First-principles data

paramontroseite vanadium dioxide in Pnma, #62, Pb substitutional on vanadium (Pb_V), 1 of 8 replaced; TM; density of states within about 0.4 eV of the Fermi energy 0.379 states/eV per atom; spin polarization P close to the Fermi level 82.45 %; total spin magnetic moment of the cell 5 Bohr magnetons; maximum spin magnetic moment on a single atom 1.029 Bohr magnetons
tetragonal CuSrO2; DFT (r2SCAN); density of states within about 0.4 eV of the Fermi energy 0.180 states/eV per atom
BaPdSbO6 in P312, neutral H interstitial, 27-atom cell; DFT-PBEsol; density of states within about 0.4 eV of the Fermi energy 0.563 states/eV per atom
In3AgY3Ge2 in P31m, #157, neutral In vacancy (V_In), 27-atom supercell; DFT (r2SCAN); density of states within about 0.4 eV of the Fermi energy 0.463 states/eV per atom
Al2Cu4Ti3 in P-3m1, #164; DFT-PBEsol; density of states within about 0.4 eV of the Fermi energy 0.613 states/eV per atom; spin polarization P close to the Fermi level 13.09 %; maximum spin magnetic moment on a single atom 0.504 Bohr magnetons
Nb4Ta4AsP7 in Cm, #8; hybrid DFT (HSE06); density of states within about 0.4 eV of the Fermi energy 0.130 states/eV per atom
HfNiP2 in P4/nmm, #129; MS1; density of states within about 0.4 eV of the Fermi energy 0.457 states/eV per atom
Al (aluminum) in P4132, #213; DFT (LDA); density of states within about 0.4 eV of the Fermi energy 0.391 states/eV per atom